Calculated properties

hexagonal V2AlN(11-20) surface (space group P63/mmc, hexagonal), 4.3 Å film
functional: HSE06
work function φ: 3.89 eV

NbRu3Ge2 (space group P4/mmm), (101) surface, 5.7 Å film
functional: mBEEF
work function φ: 4.45 eV

orthorhombic Ag2ZnF5(001) surface (space group Cmcm, orthorhombic), 10.6 Å film
functional: HSE06
work function φ: 7.52 eV

monoclinic MnFe2Pt8(001) surface (space group C2/m, monoclinic), 11.8 Å film
functional: HSE06
work function φ: 4.85 eV

YPt2In, (010)-oriented film, about 9 Å thick (on the ordered crystal's own axes), with Al for the outermost In
functional: HISS
work function φ: 3.80 eV

rhombohedral Sc2SbTe(11-20) surface (space group R3m, rhombohedral), 6.0 Å film
functional: r2SCAN
work function φ: 3.85 eV

ScCu2Al (space group Fm-3m), (110) surface, 6.5 Å film
functional: SOGGA
work function φ: 3.94 eV

Ra2Si (space group Fm-3m), (311) surface, 9.7 Å film
functional: HSE12s
work function φ: 1.99 eV

NiSe, (0001) film, about 8 Å thick, with S for the outermost Se
functional: r2SCAN
work function φ: 5.24 eV

Sc2NiAs, (010)-oriented film, about 9 Å thick (on the ordered crystal's own axes), with Pt for the outermost Ni
functional: HSE06
remark: doubtful
work function φ: 4.09 eV

trigonal Ru3CuAl2(11-20) surface (space group P-3m1, trigonal), 4.2 Å film
functional: WC
work function φ: 4.56 eV

rhombohedral Sc4AgCu2Ga(10-10) surface (space group R-3m, rhombohedral), 6.7 Å film
functional: HSE06
work function φ: 3.32 eV

tetragonal Ir2CoZn(110) surface (space group P4mm, tetragonal), 7.6 Å film
functional: HSE06
remark: doubtful
work function φ: 4.89 eV

tetragonal ScAuAg(110) surface (space group P4/mmm, tetragonal), 5.0 Å film
functional: HSE12s
work function φ: 3.82 eV

hexagonal SrPtZn(10-10) surface (space group P-62m, hexagonal), 18.8 Å film
functional: LDA
work function φ: 2.64 eV

TaW6, (10-10)-oriented film, about 10 Å thick ({541} on the underlying cubic axes), with Nb for the outermost W
functional: HISS
work function φ: 4.32 eV